Q: What does rev-vdW-DF2//r2SCAN+rVV10 give for the reaction O-H* + Hf(MeCp)2Me(OMe) → O-Hf(MeCp)2Me* + MeOH (first ligand exchange) on hydroxylated monoclinic HfO$_2$($\bar{1}$11) surface with terminal and bridging OH densities of 2.3 and 2.3 nm⁻², respectively (1.31 nm² surface cell) (remark: not checked against measurements)?
A: The precursor-state adsorption energy before reaction (negative = bound) is -1.08 eV, the energy of the separated products relative to the separated reactants is -0.68 eV, the pre-desorption reaction energy, from separated reactants to adsorbed products is -0.87 eV and the energy cost of desorbing the gaseous product from the surface is 0.19 eV.

Task: estimate the optB88-vdW//rev-vdW-DF2 result for a single H atom bound to the Co/Si-terminated CoSi(100) slab already carrying 14.1 extra Si adatoms per nm² (surface cell area 1.56 nm²) (remark: the same calculation in rev-vdW-DF2 missed its lab check on clean surfaces; the clean surface's cell may differ in width).
Answer: change in adsorption energy relative to the clean surface (positive = weaker binding) -0.30 eV

Q: What does scalar-relativistic MP2 give for the isolated neutral Mn–Cs diatomic system (lowest-energy electronic solution found, head-on encounter, energy as E$_{CM}$) (remark: not checked against measurements; less sure, as one determinant describes the pair poorly)?
A: The distance of closest approach r$_0$ at E = 3 eV is 2.213 Å.

Q: What does rev-vdW-DF2 give for splitting of CH$_2$CCH$_2$* into co-products CH$_2$C* and CH$_2$* on the (111) face of copper (remark: not checked against measurements)?
A: The energy of reaction with all species adsorbed separately is 1.07 eV.

Q: What does ωB97M-V/SMD//B3LYP-D4 give for the aqueous cleavage of the Si-O bond of Si(OH)3-OC2H5 (a cluster model of deposited SiO2) by HF2⁻ (associative attack at 1 molar etchant, with 3 more water molecules included explicitly) (remark: this method missed its lab check)?
A: The contribution of the gas-phase electronic energy to Δ‡G at T = 25 °C is -102.7 kJ mol⁻¹, the continuum solvation correction ΔΔG_solv to the free-energy barrier at 25 °C is 69.4 kJ mol⁻¹, the vibrational zero-point term in the activation Gibbs energy at T = 25 °C is 16.2 kJ mol⁻¹, the thermal enthalpy contribution to the Gibbs free energy of activation at 25 °C is -7.4 kJ mol⁻¹ and the activation entropy term −TΔS‡ at 25 °C is 71.4 kJ mol⁻¹.

Task: estimate the r²SCAN result for an O atom (bonded to 3 In and 1 Ga; 3.62 Å from the defect) at an O vacancy (charge +2; the missing O was bonded to 2 In and 2 Zn; nearest metals In at 2.0 Å, Zn at 2.3 Å, Zn at 2.3 Å, In at 3.0 Å and Zn at 3.4 Å) in amorphous mixed oxide of indium, gallium and zinc in the atomic proportions 3:1:1 (remark: such values missed their lab check; a learned potential made the glass; includes a lasting rearrangement of the glass).
Answer: oxygen-17 quadrupolar coupling C_Q -2.64 MHz and quadrupolar asymmetry parameter η$_Q$ 0.83

Task: estimate the r²SCAN result for a Zn atom (neighbours O at 1.89, 1.94, 2.11 and 2.13 Å; nearest metal Ga at 2.73 Å; 3.78 Å from the defect) at an O vacancy (charge +2; the missing O was bonded to 2 Ga and 1 Zn; nearest metals Ga at 1.9 Å, Zn at 1.9 Å, Ga at 2.0 Å, Zn at 3.2 Å and Zn at 3.3 Å) in amorphous InGaZnO$_4$ generated with a cooling rate of 3 K/ps (remark: such values missed their lab check; a learned potential made the glass).
Answer: ⁶⁷Zn quadrupolar coupling constant C_Q -26.8 MHz and quadrupolar asymmetry parameter η$_Q$ 0.78

Q: What does r2SCAN+rVV10 give for a single Pd adatom on Si(111), with one CH3 on each top Si atom (before reaction with the surface) (remark: this method missed its lab check; may include a change of the surface itself; an atom lies within the surface; a lower structure may have been missed)?
A: The energy gain on adsorption of an isolated atom, E(slab) + E(free atom) − E(adatom/slab) is 3.55 eV.

Task: estimate the HSE06 on r2SCAN+rVV10 geometries result for polar orthorhombic (Pca21) Hf$_{0.5}$Zr$_{0.5}$O$_2$ with Ce on 12.5% of the cation sites ((111) film, +2% biaxial strain, one Hf$_{14}$Zr$_{14}$Ce$_4$O$_{64}$ SQS) (remark: not checked against measurements).
Answer: calculated energy gap (counting any defect levels) 3.74 eV

Task: estimate the scalar-relativistic LDA result for the isolated neutral F–La diatomic system (lowest-energy electronic solution found, head-on encounter, energy as E$_{CM}$) (remark: not checked against measurements).
Answer: distance of closest approach r$_0$ at E = 1 eV 1.414 Å, distance of closest approach r$_0$ at E = 3 eV 1.375 Å, distance of closest approach r$_0$ at E = 10 eV 1.277 Å, distance of closest approach r$_0$ at E = 30 eV 1.125 Å, distance of closest approach r$_0$ at E = 100 eV 0.921 Å and distance of closest approach r$_0$ at E = 300 eV 0.718 Å

Task: estimate the DD-PBE0 on HSE06 geometries result for a C dopant on a N site (CN) in Si$_2$N$_2$O [Cmc2$_1$] (charge 0, spin 1/2, about C1 symmetry, nucleus: Si with 1 O at 1.62 Å, 2 N at 1.72 to 1.73 Å and 1 C at 1.81 Å, 1.81 Å from the atom with the most spin).
Answer: atomic spin population (Voronoi partitioning) 0.014 electrons

Q: What does transition-state theory on rev-vdW-DF2//r2SCAN+rVV10 give for the reaction MoCl5 → MoCl4* + Cl* at a full inhibitor layer of trimethoxy(propyl)silane (bound by Si(nPr)(OMe)3 → SiC5H13O2* + CH2O* + ½ H2; 2.0 per nm²), less one molecule per cell, on clean Mo(110) (supercell area 1.54 nm², p$_{gas}$ = 10 Pa) (remark: not checked against measurements; its electronic state is in doubt; with estimated vibrations)?
A: The log10 of the rate constant from the adsorbed state in s⁻¹ at 400 °C is 10.0.

Q: What does DD-PBE0 on HSE06 geometries give for the complex formed by a Fe dopant on a Ga site and a Ga vacancy (FeGa–VGa) in GaN (charge -2, spin 3, about C1 symmetry, nucleus: Ga with 4 N at 1.92 to 1.96 Å, 4.5 Å from the atom with the most spin) (remark: the isotropic part lacks core polarization)?
A: The isotropic hf interaction constant a of ⁶⁹Ga is -16.3 MHz and the dipolar hyperfine coupling T(⁶⁹Ga) (A∥ = A$_{iso}$ + 2T) is -0.17 MHz.

Task: estimate the HSE06 result for oxygen vacancy (V_O) in amorphous indium gallium oxide with In:Ga = 1:1 (first shell of O site = 3 Ga, mean, n = 3 sites) (remark: a learned potential made the glass; probably too shallow; leaves out levels buried in the valence band; some of its traps are shallow in r2SCAN, and may ionise in a larger cell).
Answer: E$_{KS}$ − E$_{CBM}$ for the filled defect level, q = 0 -1.64 eV

Task: estimate the B2GP-PLYP-D3(BJ)//ωB97X-D3(BJ) result for the H⁻ + AlH(NH$_2$)⁺ ion-pair channel of gas-phase AlH$_2$(NH$_2$) under electron impact (remark: not checked against measurements).
Answer: thermochemical onset at 0 K 9.88 eV

Task: estimate the HSE06 on r2SCAN geometries result for an In atom (neighbours O at 2.10, 2.16, 2.17 and 2.21 Å; H at 1.81 Å; nearest metal In at 3.26 Å; 1.81 Å from the defect) at an O vacancy holding two H (charge 0; as two H on metals; the missing O was bonded to 2 In, 1 Ga and 1 Zn; nearest metals Zn at 1.9 Å, Ga at 2.1 Å, In at 2.5 Å, In at 3.1 Å and In at 3.6 Å) in amorphous mixed oxide of indium, gallium and zinc in the atomic proportions 3:2:1 (remark: such values missed their lab check, which had only other elements; a learned potential made the glass).
Answer: ¹¹⁵In quadrupole coupling C_Q (eQV_zz/h) 382 MHz and quadrupolar asymmetry parameter η$_Q$ 0.43

Q: What does r2SCAN+rVV10 give for the reaction Ti-O + H2O → Ti-OH + H-O of one molecule with one Ti-O bond in glassy TiO$_2$ (site selected as typical, Ti–O distance 1.77 Å, first shell of 6 O for the attacked Ti and 2 Ti for the leaving O, Ti–O–Ti = 155°) (remark: barely checked against measurements; a learned potential made the glass; other bonds change too; probably about 0.2 eV too low, to judge by coupled cluster on molecules; the search is unsure in glasses with a metal; includes the molecule's move from another atom, where it may react more easily; the attacked bond doesn't fully break)?
A: The barrier height from the molecule's lowest-energy configuration adjacent to the bond is 0.84 eV.

Q: What does rev-vdW-DF2 give for the reaction Ir(MeCp)(cod)* → Ir(MeCp)* + cod* on Ir(111) (cod: 1,5-cyclooctadiene) (remark: this method puts whole depositions too far uphill)?
A: The energy of reaction with all species adsorbed separately is -2.14 eV.

Task: estimate the HSE06 on r2SCAN+rVV10 geometries result for wurtzite Ga0.75Sc0.25N with Y on 12.5% of the cation sites (stress-free, one quasi-random Ga30Sc12Y6N48 cell) (remark: this method missed its lab check).
Answer: calculated energy gap (counting any defect levels) 3.41 eV

Q: What does r2SCAN on r2SCAN+rVV10 geometries give for Sc dopant on the Hf site at the 180° (100) domain wall in orthorhombic Pca2_1 HfO$_2$ (with the tetragonal pattern reversed and the polar layers in register, charge -1, defect at (0, 0, 0) of the non-polar parent's cell, one defect per 51 Å² of wall, wall moving with oxygen crossing the cation plane) (remark: not checked against measurements)?
A: The ΔE‡ for motion of the undefected domain wall, same area of wall is 0.090 eV.

Task: estimate the r2SCAN+rVV10 result for a 5-atom Pt cluster on monolayer WSe2 (lowest form found, unreacted with the surface) (remark: this method missed its lab check).
Answer: average adatom–adatom binding energy per atom of the cluster, isolated-adatom reference (positive = attractive) 1.18 eV, energy required to detach a single atom from the cluster onto the bare surface as an isolated adatom 1.35 eV, E/atom above the bulk metal 2.26 eV, average binding energy per atom of the supported cluster, free-atom reference (positive = bound) 3.85 eV and fragmentation energy into adsorbed clusters of 3 and 2 atoms 3.02 eV

Q: What does TASK give for V_O near the a-Al$_2$O$_3$/a-InGaZnO$_4$ interface (a-InGaZnO$_4$ side, 6.4 Å from interface 1, local coordination 2 In + 2 Zn) (remark: one site in one model; one charge is only metastable; the glass itself may hold the carrier; the defect moves or rebonds away from this site; not converged with the cell's size; a lower structure may be missing; the same calculation in HSE06 missed its lab check)?
A: The (+2/+1) charge transition level above the a-InGaZnO$_4$ VBM is 3.26 eV.

Q: What does ωB97X-D3(BJ) give for gaseous GaH3(py) (name: trihydrido(pyridine)gallium)?
A: The net atomic charge of gallium in the Hirshfeld scheme is 0.19 e, the Hirshfeld charge on each terminal H atom bonded to the central Ga is -0.16 e and the Hirshfeld charge on the pyridine ligand is 0.30 e.

Q: What does transition-state theory on optB88-vdW//r2SCAN+rVV10 give for the reaction Mo(PhEt)2 → C16H19Mo* + H* (by C-H scission, on the surface's metal atoms; Mo(PhEt)2 = bis(ethylbenzene)molybdenum) at a full inhibitor layer of ethanol (bound by EtOH → C2H5O* + ½ H2; 6.7 per nm²) on bare (100) face of TiN (supercell area 1.78 nm², p$_{gas}$ = 10 Pa) (remark: not checked against measurements; no saddle was found; the products lie above the transition state; with estimated vibrations)?
A: The log10 of the reaction probability at 250 °C is -22.1.